We ran DFT (r2SCAN) on TiCoRhSi (F-43m) and found that its shortest Co–Si bond length is 2.56 Å, its shortest Ti–Co bond length is 2.56 Å and its shortest Ti–Rh bond length is 2.56 Å.
When Sm3(BO3)S3 (No. 2) is calculated with DFT (r2SCAN), the me* is 0.62 m₀.
We ran DFT (r2SCAN) on Sr2Au5Sn3 (No. 72) and found that its average volume of strontium atoms by Bader partitioning is 20.1 Å³, its average volume of gold atoms by Bader partitioning is 27.2 Å³ and its average volume of tin atoms by Bader partitioning is 23.0 Å³.
We ran DFT (r2SCAN) on Sr2CaPt4Sn3 (No. 115) and found that its average volume of strontium atoms by Bader partitioning is 19.8 Å³, its average volume of calcium atoms by Bader partitioning is 13.4 Å³, its average volume of platinum atoms by Bader partitioning is 29.4 Å³ and its average volume of tin atoms by Bader partitioning is 22.9 Å³.
We ran DFT (r2SCAN) on CaPt2GeSi (No. 129) and found that its intraband plasma frequency is 4.81 eV, its RMS Fermi velocity is 6.10 ×10⁵ m/s, its bulk resistivity × electron mean free path is 13.2 ×10⁻¹⁶ Ω m², its minimum plasma frequency is 2.16 eV, its highest plasma frequency ωp in any direction is 5.69 eV and its product of resistivity and electron mean free path along the most favourable axis is 9.40 ×10⁻¹⁶ Ω m².
We ran r2SCAN+rVV10 on TlBi3O4Cl2 (No. 38) and found that its calculated energy gap is 1.89 eV.
When CaCuGa (No. 12) is calculated with DFT (r2SCAN), the stiffness coefficient c46 is 10.1 GPa.
We ran r2SCAN+rVV10 on K2CeSnSe4 (P2/m) and found that its energy above the convex hull is 43 meV/atom, its atomization energy per atom is 3.98 eV per atom, its crystal density is 4.53 g/cc and its formation energy per atom including spin-orbit coupling is -1.425 eV per atom.
When Y2ScAl6 (No. 191) is calculated with DFT (r2SCAN), the intraband plasma frequency is 4.65 eV, the RMS Fermi velocity is 6.73 ×10⁵ m/s, the bulk resistivity × electron mean free path is 16.2 ×10⁻¹⁶ Ω m², the minimum plasma frequency is 3.91 eV, the highest plasma frequency ωp in any direction is 5.86 eV and the product of resistivity and electron mean free path along the most favourable axis is 10.4 ×10⁻¹⁶ Ω m².
We ran DFT (r2SCAN) on Ni14IrPt (Amm2) and found that its Fermi-level DOS projected onto Ni 3d orbitals (per eV per Ni atom) is 1.01, its Fermi-level DOS projected onto Ir 5d orbitals (per eV per Ir atom) is 0.85 and its Fermi-level DOS projected onto Pt 5d orbitals (per eV per Pt atom) is 0.52.
When C4H12N2O10P2V2 (No. 14) is calculated with r2SCAN+U+rVV10, the stiffness coefficient c11 is 69.5 GPa, the stiffness coefficient c12 is 45.7 GPa, the stiffness coefficient c13 is 38.4 GPa, the stiffness coefficient c22 is 107 GPa, the stiffness coefficient c23 is 37.1 GPa and the stiffness coefficient c33 is 67.9 GPa.
When Ba2Pt4Sn3Bi (P-4m2) is calculated with DFT (r2SCAN), the intraband plasma frequency is 3.91 eV, the RMS Fermi velocity is 5.29 ×10⁵ m/s, the bulk resistivity × electron mean free path is 18.6 ×10⁻¹⁶ Ω m², the minimum plasma frequency is 2.31 eV, the highest plasma frequency ωp in any direction is 4.50 eV and the product of resistivity and electron mean free path along the most favourable axis is 13.7 ×10⁻¹⁶ Ω m².
When α-sodium hydroxide (No. 63) is calculated with r2SCAN+rVV10, the EFG Vzz (Na) is 1.63 ×10²¹ V/m², the asymmetry parameter of the electric field gradient at Na is 0.02, the abs(CQ) for Na is 4.11 MHz, the highest-frequency Na NQR line is 2.05 MHz, the EFG Vzz (O) is 14.5 ×10²¹ V/m² and the asymmetry parameter of the electric field gradient at O is 0.01.
When BiCd2InO6 (No. 146) is calculated with DFT (r2SCAN), the E_form is -1.33 eV per atom.
We ran DFT (r2SCAN) on Li3Mg2SbS6 (C2/m) and found that its Sb 5s orbital occupancy per atom is 1.4, its centroid of the occupied Sb 5s PDOS (E_VBM = 0) is -9.96 eV, its Sb 5p orbital occupancy per atom is 2.4, its S 3p orbital occupancy per atom is 5.1 and its centroid of the occupied S 3p PDOS (E_VBM = 0) is -1.79 eV.
When Ca3Ni7Cu2 (No. 166) is calculated with DFT (r2SCAN), the slope of ln(magnetic moment) vs. ln(volume) is 3.38 and the B is 112 GPa.